| compound | symmetry | theory | result |
|---|---|---|---|
| monoclinic Na2CdPaS4 (sodium cadmium protactinium sulfide) | P2/m, no. 10 | DFT (r2SCAN) | nearest neighbours (Pa–S) 2.73 Å; nearest neighbours (Cd–S) 2.74 Å; nearest neighbours (Na–S) 2.84 Å |
| monoclinic Cu3AsO6 | C2/c, no. 15 | DFT (r2SCAN) | nearest neighbours (As–O) 1.81 Å; nearest neighbours (Cu–O) 1.94 Å |
| monoclinic Ba8PdP2 (barium palladium phosphide) | C2/m, no. 12 | DFT (r2SCAN) | nearest neighbours (Ba–P) 3.13 Å; nearest neighbours (Ba–Pd) 3.20 Å |
| monoclinic Y2NiP (yttrium nickel phosphide) | P2_1/m, no. 11 | DFT (r2SCAN) | nearest neighbours (Ni–P) 2.40 Å; nearest neighbours (Y–Ni) 2.83 Å |
| tetragonal Sr5Ge2Bi | I4/mcm, no. 140 | DFT (r2SCAN) | nearest neighbours (Ge–Ge) 2.74 Å; nearest neighbours (Sr–Ge) 3.26 Å; nearest neighbours (Sr–Bi) 3.57 Å |
| orthorhombic La3PdGe3 (lanthanum palladium germanide) | Imm2, no. 44 | DFT (r2SCAN) | nearest neighbours (Pd–Ge) 2.44 Å; nearest neighbours (Ge–Ge) 2.65 Å; nearest neighbours (La–Pd) 3.12 Å; nearest neighbours (La–Ge) 3.16 Å |
| rhombohedral Ba7Bi(BO3)6 | R-3, no. 148 | DFT (r2SCAN) | nearest neighbours (B–O) 1.37 Å; nearest neighbours (Bi–O) 2.28 Å; nearest neighbours (Ba–O) 2.66 Å |
| NaBa3N | P63/mmc | r²SCAN+rVV10 | nearest neighbours (Ba–N) 2.72 Å; nearest neighbours (Na–Ba) 4.24 Å |
| orthorhombic Sr4AsS2 | Cmcm, no. 63 | r²SCAN+rVV10 | nearest neighbours (Sr–S) 2.92 Å; nearest neighbours (Sr–As) 3.13 Å |
| BaSrNiIr | R3m | r²SCAN+rVV10 | nearest neighbours (Ni–Ir) 2.43 Å; nearest neighbours (Sr–Ni) 3.10 Å; nearest neighbours (Ba–Ir) 3.19 Å |
| Y3Al3Si | Imm2 | DFT (r2SCAN) | nearest neighbours (Al–Si) 2.42 Å; nearest neighbours (Al–Al) 2.53 Å; nearest neighbours (Y–Si) 3.02 Å; nearest neighbours (Y–Al) 3.06 Å |
| trigonal RbKBiF6 (rubidium potassium bismuth fluoride) | P-31c, no. 163 | DFT (r2SCAN) | nearest neighbours (Bi–F) 2.14 Å; nearest neighbours (K–F) 2.66 Å; nearest neighbours (Rb–F) 2.83 Å |
| cubic Sr6Sn2N (strontium tin nitride) | Fm-3m, no. 225 | DFT (r2SCAN) | nearest neighbours (Sr–N) 2.53 Å; nearest neighbours (Sr–Sn) 3.74 Å |
| cubic Fr2AlF6 (francium aluminum fluoride) | Fm-3m, no. 225 | DFT (r2SCAN) | nearest neighbours (Al–F) 1.80 Å; nearest neighbours (Fr–F) 3.27 Å |
| tetragonal UFe5Si3 (uranium iron silicide) | P4/mmm, no. 123 | DFT (r2SCAN) | nearest neighbours (Fe–Si) 2.34 Å; nearest neighbours (Fe–Fe) 2.46 Å; nearest neighbours (U–Si) 3.03 Å |
| orthorhombic CsYb2F7 (cesium ytterbium fluoride) | Cmmm, no. 65 | DFT (r2SCAN) | nearest neighbours (Yb–F) 2.16 Å; nearest neighbours (Cs–F) 3.05 Å |